{"compound": "solid Dy(C12H26N5)(C5H5)2 (C12H26N5 has SMILES CC(C)N=C(N=C(N(C)C)N(C)C)[N-]C(C)C)", "system": "P1̄ molecular crystal with 2 formula units in the primitive unit cell", "method": "rev-vdW-DF2", "calculated density [g/cm³]": 1.567}
{"compound": "cubic AlNi₃", "space_group": "Pm3̄m, cubic", "system": "randomly located nickel vacancy defects (V_Ni), 4% of Ni sites or 2.9 defects per 100 total sites, initial magnetic moments parallel", "method": "DFT (PBEsol)", "theoretical density [g/cm³]": 7.56, "volume dilatation referred to a perfect lattice of as many sites (uncertain by no less than 0.5 percentage points) [%]": -0.7}
{"compound": "amorphous MgAl2O4", "system": "over 5 cells of 105 atoms", "method": "r2SCAN+rVV10", "remark": "a learned potential made the glass", "density [g/cm³]": 3.10}
{"compound": "Be-Hf co-doped wurtzite GaN with 16.7% Be and 16.7% Hf on the cation sites", "system": "zero pressure, one Ga₃₂Be₈Hf₈N₄₈ SQS", "method": "r2SCAN+rVV10", "calculated density [g/cm³]": 6.771, "effective polar phonon frequency perpendicular to the c axis [1/cm]": 528, "effective polar phonon frequency parallel to c [1/cm]": 444}
{"compound": "Ru", "space_group": "P63/mmc", "system": "randomly placed Mo atoms on Ru sites, 12.0 per 100 lattice sites", "method": "DFT (PBEsol)", "theoretical density [g/cm³]": 12.4, "volume dilatation referred to a perfect lattice of as many sites (uncertain by no less than 0.5 percentage points) [%]": 1.7}
{"compound": "HfO₂ in the polar orthorhombic Pca2_1 structure with N substituted on 1.56% and H on 1.56% of the anion sites", "system": "supercell of Hf₃₂O₆₂NH, σ_ij = 0 for all components", "method": "r2SCAN+rVV10", "calculated density [g/cm³]": 10.528, "effective polar phonon frequency [1/cm]": 317}
{"compound": "charge-compensated La/Sc co-doped polar orthorhombic ZrO₂ (Pca2_1) with La on 3.12% and Sc on 3.12% of cation sites and vacancies on 1.56% of O sites", "system": "zero pressure, one Zr₃₀LaScO₆₃ SQS", "method": "r2SCAN+rVV10", "calculated density [g/cm³]": 5.974, "effective polar phonon frequency [1/cm]": 299}
{"compound": "solid Ga2(C6H14NO)2(Me)4 (C6H14NO has SMILES CC(C)N([O-])C(C)C)", "system": "molecular crystal, space group P-1, 1 formula unit per primitive cell, hypothetical packing copied from the Al analogue", "method": "rev-vdW-DF2", "calculated density [g/cm³]": 1.369, "Γ-point frequency of the lowest optical branch [1/cm]": 40}
{"compound": "P21/c monoclinic phase of HfO₂ with Ca dopants on 6.25% of cation sites and Ta co-dopants on 12.5%", "system": "zero pressure, one Hf₂₆Ta₄Ca₂O₆₄ SQS", "method": "r2SCAN+rVV10", "calculated density [g/cm³]": 9.810, "effective polar phonon frequency [1/cm]": 341}
{"compound": "vacancy-compensated, anion-doped Pca2₁ Hf₀.₅Zr₀.₅O₂ with N on 3.12% of anion sites and 1.56% of O sites empty", "system": "(111) film, in-plane biaxial strain -2%, a single quasi-random Hf₁₆Zr₁₆O₆₁N₂ configuration", "method": "r2SCAN+rVV10", "calculated density [g/cm³]": 8.385, "effective polar phonon frequency [1/cm]": 322}